First-principles data

scalar-relativistic Hartree-Fock gives the silicon–potassium neutral-atom pair in isolation (lowest electronic state found, relative to the separate atoms) (remark: not checked against measurements) an interatomic potential energy U(r) at r = 0.45 Å of 890.5 eV, an interatomic potential energy U(r) at r = 0.5 Å of 662.9 eV, an interatomic potential energy U(r) at r = 0.6 Å of 396.9 eV, an interatomic potential energy U(r) at r = 0.7 Å of 258.9 eV, an interatomic potential energy U(r) at r = 0.8 Å of 178.9 eV and an interatomic potential energy U(r) at r = 0.9 Å of 125.8 eV.
scalar-relativistic LDA gives an isolated pair of neutral N and Xe atoms (lowest electronic state found, relative to the separate atoms) (remark: not checked against measurements) an interatomic potential energy U(r) at r = 3 Å of -0.085 eV and an interatomic potential energy U(r) at r = 3.25 Å of -0.081 eV.
scalar-relativistic MP2 gives an isolated pair of neutral Fe and Pd atoms (lowest electronic state found, relative to the separate atoms) (remark: not checked against measurements) an interatomic potential energy U(r) at r = 0.3 Å of 7717.8 eV, an interatomic potential energy U(r) at r = 0.35 Å of 5185.0 eV, an interatomic potential energy U(r) at r = 0.4 Å of 3603.9 eV, an interatomic potential energy U(r) at r = 0.45 Å of 2580.7 eV, an interatomic potential energy U(r) at r = 0.5 Å of 1899.5 eV and an interatomic potential energy U(r) at r = 0.6 Å of 1018.5 eV.
scalar-relativistic MP2 gives an isolated pair of neutral N and Bi atoms (lowest electronic state found, relative to the separate atoms) (remark: not checked against measurements; lacks spin-orbit coupling, which matters here) an interatomic potential energy U(r) at r = 0.8 Å of 194.2 eV, an interatomic potential energy U(r) at r = 0.9 Å of 122.1 eV, an interatomic potential energy U(r) at r = 1 Å of 77.45 eV, an interatomic potential energy U(r) at r = 1.1 Å of 47.80 eV, an interatomic potential energy U(r) at r = 1.2 Å of 28.20 eV and an interatomic potential energy U(r) at r = 1.3 Å of 15.43 eV.
scalar-relativistic Hartree-Fock predicts that the hafnium–lead neutral-atom pair in isolation (lowest electronic state found, relative to the separate atoms) (remark: not checked against measurements; lacks spin-orbit coupling, which matters here) has an interatomic potential energy U(r) at r = 2 Å of 6.818 eV, an interatomic potential energy U(r) at r = 2.2 Å of 2.723 eV and an interatomic potential energy U(r) at r = 2.4 Å of 0.347 eV.
scalar-relativistic LDA predicts that an isolated pair of neutral Sb and W atoms (lowest electronic state found, relative to the separate atoms) (remark: not checked against measurements; lacks spin-orbit coupling, which matters here) has an interatomic potential energy U(r) at r = 1.8 Å of 5.624 eV, an interatomic potential energy U(r) at r = 2 Å of -1.000 eV, an interatomic potential energy U(r) at r = 2.2 Å of -3.559 eV and an interatomic potential energy U(r) at r = 2.4 Å of -4.162 eV.
scalar-relativistic LDA predicts that the vanadium–rhodium neutral-atom pair in isolation (lowest electronic state found, relative to the separate atoms) (remark: not checked against measurements) has an interatomic potential energy U(r) at r = 0.25 Å of 10556.2 eV, an interatomic potential energy U(r) at r = 0.3 Å of 6918.8 eV, an interatomic potential energy U(r) at r = 0.35 Å of 4627.5 eV, an interatomic potential energy U(r) at r = 0.4 Å of 3227.7 eV, an interatomic potential energy U(r) at r = 0.45 Å of 2317.0 eV and an interatomic potential energy U(r) at r = 0.5 Å of 1702.6 eV.
scalar-relativistic r2SCAN gives the cesium–gold neutral-atom pair in isolation (lowest electronic state found, relative to the separate atoms) (remark: not checked against measurements) an interatomic potential energy U(r) at r = 0.9 Å of 566.7 eV, an interatomic potential energy U(r) at r = 1 Å of 356.7 eV, an interatomic potential energy U(r) at r = 1.1 Å of 226.1 eV, an interatomic potential energy U(r) at r = 1.2 Å of 144.8 eV, an interatomic potential energy U(r) at r = 1.3 Å of 93.60 eV and an interatomic potential energy U(r) at r = 1.4 Å of 60.88 eV.
scalar-relativistic MP2 predicts that the hydrogen–zinc neutral-atom pair in isolation (lowest electronic state found, relative to the separate atoms) (remark: not checked against measurements) has an interatomic potential energy U(r) at r = 0.25 Å of 407.7 eV, an interatomic potential energy U(r) at r = 0.3 Å of 262.4 eV, an interatomic potential energy U(r) at r = 0.35 Å of 175.4 eV, an interatomic potential energy U(r) at r = 0.4 Å of 121.5 eV, an interatomic potential energy U(r) at r = 0.45 Å of 86.95 eV and an interatomic potential energy U(r) at r = 0.5 Å of 63.89 eV.
scalar-relativistic LDA predicts that the rhodium–bismuth neutral-atom pair in isolation (lowest electronic state found, relative to the separate atoms) (remark: not checked against measurements) has an interatomic potential energy U(r) at r = 0.9 Å of 493.2 eV, an interatomic potential energy U(r) at r = 1 Å of 312.8 eV and an interatomic potential energy U(r) at r = 1.1 Å of 201.7 eV.
scalar-relativistic Hartree-Fock gives an isolated pair of neutral Te and W atoms (lowest electronic state found, relative to the separate atoms) (remark: not checked against measurements; lacks spin-orbit coupling, which matters here) an interatomic potential energy U(r) at r = 1.8 Å of 11.75 eV, an interatomic potential energy U(r) at r = 2 Å of 3.999 eV, an interatomic potential energy U(r) at r = 2.2 Å of 0.602 eV and an interatomic potential energy U(r) at r = 2.4 Å of -0.738 eV.
scalar-relativistic PBE0 gives the magnesium–cobalt neutral-atom pair in isolation (lowest electronic state found, relative to the separate atoms) (remark: not checked against measurements) an interatomic potential energy U(r) at r = 0.15 Å of 10952.3 eV, an interatomic potential energy U(r) at r = 0.2 Å of 6246.5 eV, an interatomic potential energy U(r) at r = 0.25 Å of 3964.9 eV, an interatomic potential energy U(r) at r = 0.3 Å of 2641.6 eV, an interatomic potential energy U(r) at r = 0.35 Å of 1774.4 eV and an interatomic potential energy U(r) at r = 0.4 Å of 1227.1 eV.